DFT results

We ran ωB97X-D3(BJ) on the reactant complex of the gas-phase ligand exchange ScHBr2 + BH3 → ScH2Br + BH2Br (singlet) and found that its Sc-Br distance (bond that the reaction breaks) is 2.42 Å, its Sc-Br Mayer bond order (bond that the reaction breaks) is 1.12, its B-H distance (bond that the reaction breaks) is 1.25 Å, its B-H Mayer bond order (bond that the reaction breaks) is 0.71, its Sc-H distance (bond that the reaction forms) is 2.07 Å and its Sc-H Mayer bond order (bond that the reaction forms) is 0.26.

We ran ωB97X-D3(BJ) on an intermediate in the gas-phase ligand-exchange reaction ScBr3 + In(CH3)3 → Sc(CH3)Br2 + In(CH3)2Br (singlet state, after bond formation but before bond cleavage) and found that its Sc-Br distance (bond that the reaction breaks) is 2.52 Å, its Sc-Br Mayer bond order (bond that the reaction breaks) is 0.81, its In-C distance (bond that the reaction breaks) is 2.34 Å, its In-C Mayer bond order (bond that the reaction breaks) is 0.41, its Sc-C distance (bond that the reaction forms) is 2.25 Å and its Sc-C Mayer bond order (bond that the reaction forms) is 0.72.

When the gas-phase silylation reaction ScBr3 + SiHCl3 → Sc(SiCl3)Br2 + HBr is calculated with ωB97X-D3(BJ), the Sc-Br distance (reacting bond in the first reactant) is 2.41 Å, the Sc-Br Mayer bond order (reacting bond in the first reactant) is 1.12, the Hirshfeld charge on the Sc in the first reactant is 0.59 e, the H-Si distance (reacting bond in the second reactant) is 1.47 Å and the H-Si Mayer bond order (reacting bond in the second reactant) is 0.94.